Calculated properties

With scalar-relativistic r2SCAN, we obtain for an isolated neutral Se–Zr atom pair (lowest electronic state found, head-on collision, by centre-of-mass energy) (remark: not checked against measurements) a minimum approach distance at an energy of 300 eV of 0.864 Å, a minimum approach distance at an energy of 1000 eV of 0.622 Å and a minimum approach distance at an energy of 3000 eV of 0.4444 Å. Calculations on an isolated pair of neutral Na and In atoms (lowest electronic state found, head-on collision, by centre-of-mass energy) with scalar-relativistic MP2 (remark: not checked against measurements) yield a minimum approach distance at an energy of 1 eV of 2.186 Å, a minimum approach distance at an energy of 3 eV of 1.918 Å, a minimum approach distance at an energy of 10 eV of 1.560 Å, a minimum approach distance at an energy of 30 eV of 1.268 Å, a minimum approach distance at an energy of 100 eV of 0.993 Å and a minimum approach distance at an energy of 300 eV of 0.742 Å. Calculations on an isolated neutral Br–Rh atom pair (lowest electronic state found, head-on collision, by centre-of-mass energy) with scalar-relativistic MP2 (remark: not checked against measurements) yield a minimum approach distance at an energy of 1 eV of 1.766 Å, a minimum approach distance at an energy of 3 eV of 1.694 Å, a minimum approach distance at an energy of 10 eV of 1.548 Å, a minimum approach distance at an energy of 30 eV of 1.358 Å, a minimum approach distance at an energy of 100 eV of 1.118 Å and a minimum approach distance at an energy of 300 eV of 0.891 Å. With scalar-relativistic LDA, we obtain for an isolated pair of neutral V and I atoms (lowest electronic state found, head-on collision, by centre-of-mass energy) (remark: not checked against measurements) a minimum approach distance at an energy of 1 eV of 1.871 Å, a minimum approach distance at an energy of 3 eV of 1.798 Å, a minimum approach distance at an energy of 10 eV of 1.636 Å, a minimum approach distance at an energy of 30 eV of 1.415 Å, a minimum approach distance at an energy of 100 eV of 1.129 Å and a minimum approach distance at an energy of 300 eV of 0.865 Å. Calculations on an isolated pair of neutral Cd and In atoms (lowest electronic state found, head-on collision, by centre-of-mass energy) with scalar-relativistic CCSD(T) (remark: not checked against measurements) yield a minimum approach distance at an energy of 1 eV of 2.297 Å, a minimum approach distance at an energy of 3 eV of 2.071 Å, a minimum approach distance at an energy of 10 eV of 1.787 Å, a minimum approach distance at an energy of 30 eV of 1.521 Å, a minimum approach distance at an energy of 100 eV of 1.238 Å and a minimum approach distance at an energy of 300 eV of 0.977 Å. With scalar-relativistic LDA, we obtain for an isolated neutral N–Ge atom pair (lowest electronic state found, head-on collision, by centre-of-mass energy) (remark: not checked against measurements) a minimum approach distance at an energy of 1000 eV of 0.383 Å and a minimum approach distance at an energy of 3000 eV of 0.2389 Å. Calculations on an isolated neutral Pd–Ta atom pair (lowest electronic state found, head-on collision, by centre-of-mass energy) with scalar-relativistic LDA (remark: not checked against measurements) yield a minimum approach distance at an energy of 300 eV of 0.945 Å, a minimum approach distance at an energy of 1000 eV of 0.720 Å and a minimum approach distance at an energy of 3000 eV of 0.531 Å. With scalar-relativistic MP2, we obtain for an isolated neutral O–Ge atom pair (lowest electronic state found, head-on collision, by centre-of-mass energy) (remark: not checked against measurements) a minimum approach distance at an energy of 1 eV of 1.233 Å, a minimum approach distance at an energy of 3 eV of 1.203 Å, a minimum approach distance at an energy of 10 eV of 1.127 Å, a minimum approach distance at an energy of 30 eV of 1.001 Å, a minimum approach distance at an energy of 100 eV of 0.804 Å and a minimum approach distance at an energy of 300 eV of 0.591 Å. With scalar-relativistic Hartree-Fock, we obtain for an isolated neutral Mn–As atom pair (lowest electronic state found, head-on collision, by centre-of-mass energy) (remark: not checked against measurements) a minimum approach distance at an energy of 1 eV of 2.114 Å, a minimum approach distance at an energy of 3 eV of 1.910 Å, a minimum approach distance at an energy of 10 eV of 1.613 Å, a minimum approach distance at an energy of 30 eV of 1.311 Å, a minimum approach distance at an energy of 100 eV of 1.025 Å and a minimum approach distance at an energy of 300 eV of 0.785 Å. With scalar-relativistic CCSD(T), we obtain for an isolated pair of neutral Zn and Ta atoms (lowest electronic state found, head-on collision, by centre-of-mass energy) (remark: not checked against measurements; lacks spin-orbit coupling, which matters here) a minimum approach distance at an energy of 1 eV of 2.184 Å, a minimum approach distance at an energy of 3 eV of 1.962 Å, a minimum approach distance at an energy of 10 eV of 1.659 Å, a minimum approach distance at an energy of 30 eV of 1.376 Å and a minimum approach distance at an energy of 100 eV of 1.098 Å. Calculations on an isolated pair of neutral H and Re atoms (lowest electronic state found, head-on collision, by centre-of-mass energy) with scalar-relativistic Hartree-Fock (remark: not checked against measurements) yield a minimum approach distance at an energy of 300 eV of 0.3714 Å, a minimum approach distance at an energy of 1000 eV of 0.2231 Å and a minimum approach distance at an energy of 3000 eV of 0.1294 Å. Calculations on an isolated pair of neutral Li and V atoms (lowest electronic state found, head-on collision, by centre-of-mass energy) with scalar-relativistic r2SCAN (remark: not checked against measurements; r2SCAN's free V atom has a configuration that isn't the lowest in CCSD(T)) yield a minimum approach distance at an energy of 1 eV of 1.702 Å, a minimum approach distance at an energy of 3 eV of 1.446 Å, a minimum approach distance at an energy of 10 eV of 1.138 Å, a minimum approach distance at an energy of 30 eV of 0.883 Å and a minimum approach distance at an energy of 100 eV of 0.622 Å. Calculations on an isolated neutral Ti–Sb atom pair (lowest electronic state found, head-on collision, by centre-of-mass energy) with scalar-relativistic ωB97M-V (remark: not checked against measurements) yield a minimum approach distance at an energy of 1000 eV of 0.609 Å and a minimum approach distance at an energy of 3000 eV of 0.4228 Å. Calculations on an isolated neutral Li–Ta atom pair (lowest electronic state found, head-on collision, by centre-of-mass energy) with scalar-relativistic r2SCAN (remark: not checked against measurements; lacks spin-orbit coupling, which matters here) yield a minimum approach distance at an energy of 1 eV of 1.793 Å, a minimum approach distance at an energy of 3 eV of 1.593 Å, a minimum approach distance at an energy of 10 eV of 1.253 Å, a minimum approach distance at an energy of 30 eV of 1.000 Å and a minimum approach distance at an energy of 100 eV of 0.740 Å. Calculations on an isolated neutral Co–Mo atom pair (lowest electronic state found, head-on collision, by centre-of-mass energy) with scalar-relativistic MP2 (remark: not checked against measurements) yield a minimum approach distance at an energy of 100 eV of 0.997 Å, a minimum approach distance at an energy of 300 eV of 0.797 Å, a minimum approach distance at an energy of 1000 eV of 0.599 Å and a minimum approach distance at an energy of 3000 eV of 0.4201 Å. Calculations on an isolated neutral Rb–Lu atom pair (lowest electronic state found, head-on collision, by centre-of-mass energy) with scalar-relativistic ωB97M-V (remark: not checked against measurements) yield a minimum approach distance at an energy of 1000 eV of 0.683 Å and a minimum approach distance at an energy of 3000 eV of 0.505 Å. Calculations on an isolated pair of neutral Be and N atoms (lowest electronic state found, head-on collision, by centre-of-mass energy) with scalar-relativistic LDA (remark: not checked against measurements) yield a minimum approach distance at an energy of 1000 eV of 0.1697 Å and a minimum approach distance at an energy of 3000 eV of 0.0836 Å. Calculations on an isolated neutral Zn–Ga atom pair (lowest electronic state found, head-on collision, by centre-of-mass energy) with scalar-relativistic ωB97M-V (remark: not checked against measurements) yield a minimum approach distance at an energy of 1 eV of 2.028 Å, a minimum approach distance at an energy of 3 eV of 1.809 Å, a minimum approach distance at an energy of 10 eV of 1.529 Å, a minimum approach distance at an energy of 30 eV of 1.265 Å, a minimum approach distance at an energy of 100 eV of 1.005 Å and a minimum approach distance at an energy of 300 eV of 0.788 Å. Calculations on an isolated neutral Ge–Hg atom pair (lowest electronic state found, head-on collision, by centre-of-mass energy) with scalar-relativistic LDA (remark: not checked against measurements) yield a minimum approach distance at an energy of 1 eV of 1.968 Å, a minimum approach distance at an energy of 3 eV of 1.846 Å, a minimum approach distance at an energy of 10 eV of 1.643 Å, a minimum approach distance at an energy of 30 eV of 1.419 Å, a minimum approach distance at an energy of 100 eV of 1.159 Å and a minimum approach distance at an energy of 300 eV of 0.924 Å. Calculations on an isolated neutral Se–Tl atom pair (lowest electronic state found, head-on collision, by centre-of-mass energy) with scalar-relativistic PBE0 (remark: not checked against measurements) yield a minimum approach distance at an energy of 300 eV of 0.947 Å, a minimum approach distance at an energy of 1000 eV of 0.702 Å and a minimum approach distance at an energy of 3000 eV of 0.514 Å. With scalar-relativistic r2SCAN, we obtain for an isolated pair of neutral N and Ba atoms (lowest electronic state found, head-on collision, by centre-of-mass energy) (remark: not checked against measurements) a minimum approach distance at an energy of 1000 eV of 0.4598 Å and a minimum approach distance at an energy of 3000 eV of 0.2962 Å. Calculations on an isolated pair of neutral Rh and Xe atoms (lowest electronic state found, head-on collision, by centre-of-mass energy) with scalar-relativistic MP2 (remark: not checked against measurements) yield a minimum approach distance at an energy of 1 eV of 2.061 Å, a minimum approach distance at an energy of 3 eV of 1.939 Å, a minimum approach distance at an energy of 10 eV of 1.736 Å, a minimum approach distance at an energy of 30 eV of 1.499 Å, a minimum approach distance at an energy of 100 eV of 1.228 Å and a minimum approach distance at an energy of 300 eV of 0.981 Å. Calculations on an isolated neutral As–Au atom pair (lowest electronic state found, head-on collision, by centre-of-mass energy) with scalar-relativistic MP2 (remark: not checked against measurements) yield a minimum approach distance at an energy of 1000 eV of 0.685 Å and a minimum approach distance at an energy of 3000 eV of 0.505 Å. Calculations on an isolated neutral Li–Ga atom pair (lowest electronic state found, head-on collision, by centre-of-mass energy) with scalar-relativistic MP2 (remark: not checked against measurements) yield a minimum approach distance at an energy of 1000 eV of 0.2687 Å and a minimum approach distance at an energy of 3000 eV of 0.1596 Å. With scalar-relativistic PBE0, we obtain for an isolated neutral S–S atom pair (lowest electronic state found, head-on collision, by centre-of-mass energy) (remark: not checked against measurements) a minimum approach distance at an energy of 1 eV of 1.478 Å, a minimum approach distance at an energy of 3 eV of 1.433 Å, a minimum approach distance at an energy of 10 eV of 1.325 Å, a minimum approach distance at an energy of 30 eV of 1.163 Å, a minimum approach distance at an energy of 100 eV of 0.918 Å and a minimum approach distance at an energy of 300 eV of 0.651 Å. Calculations on an isolated pair of neutral Zn and Ag atoms (lowest electronic state found, head-on collision, by centre-of-mass energy) with scalar-relativistic LDA (remark: not checked against measurements) yield a minimum approach distance at an energy of 1000 eV of 0.618 Å and a minimum approach distance at an energy of 3000 eV of 0.4478 Å. With scalar-relativistic CCSD(T), we obtain for an isolated pair of neutral Ti and W atoms (lowest electronic state found, head-on collision, by centre-of-mass energy) (remark: not checked against measurements; lacks spin-orbit coupling, which matters here) a minimum approach distance at an energy of 10 eV of 1.430 Å, a minimum approach distance at an energy of 30 eV of 1.263 Å and a minimum approach distance at an energy of 100 eV of 1.043 Å. With scalar-relativistic Hartree-Fock, we obtain for an isolated neutral Mg–W atom pair (lowest electronic state found, head-on collision, by centre-of-mass energy) (remark: not checked against measurements; lacks spin-orbit coupling, which matters here) a minimum approach distance at an energy of 1 eV of 2.335 Å, a minimum approach distance at an energy of 3 eV of 2.043 Å, a minimum approach distance at an energy of 10 eV of 1.675 Å, a minimum approach distance at an energy of 30 eV of 1.346 Å and a minimum approach distance at an energy of 100 eV of 1.031 Å. With scalar-relativistic PBE0, we obtain for an isolated neutral I–Ba atom pair (lowest electronic state found, head-on collision, by centre-of-mass energy) (remark: not checked against measurements) a minimum approach distance at an energy of 1 eV of 2.286 Å, a minimum approach distance at an energy of 3 eV of 2.193 Å, a minimum approach distance at an energy of 10 eV of 1.990 Å, a minimum approach distance at an energy of 30 eV of 1.716 Å, a minimum approach distance at an energy of 100 eV of 1.352 Å and a minimum approach distance at an energy of 300 eV of 1.037 Å. With scalar-relativistic MP2, we obtain for an isolated pair of neutral Mg and V atoms (lowest electronic state found, head-on collision, by centre-of-mass energy) (remark: not checked against measurements; less sure, as one determinant describes the pair poorly) a minimum approach distance at an energy of 10 eV of 1.473 Å and a minimum approach distance at an energy of 100 eV of 0.899 Å. With scalar-relativistic ωB97M-V, we obtain for an isolated pair of neutral Ti and Ni atoms (lowest electronic state found, head-on collision, by centre-of-mass energy) (remark: not checked against measurements) a minimum approach distance at an energy of 1000 eV of 0.512 Å and a minimum approach distance at an energy of 3000 eV of 0.3493 Å. Calculations on an isolated neutral Os–Au atom pair (lowest electronic state found, head-on collision, by centre-of-mass energy) with scalar-relativistic PBE0 (remark: not checked against measurements; lacks spin-orbit coupling, which matters here) yield a minimum approach distance at an energy of 1 eV of 2.009 Å, a minimum approach distance at an energy of 3 eV of 1.914 Å, a minimum approach distance at an energy of 10 eV of 1.734 Å, a minimum approach distance at an energy of 30 eV of 1.513 Å and a minimum approach distance at an energy of 100 eV of 1.249 Å.